Calculated properties

[r²SCAN+rVV10] perovskite SrTiO3:Hf (3 Hf_Ti per 8 f.u.), disorder modeled by one quasirandom supercell at zero stress (remark: not checked against measurements): ΔEf w.r.t. 0.625 SrTiO3 + 0.375 SrHfO3 (both perovskite) = 66.1 meV per formula unit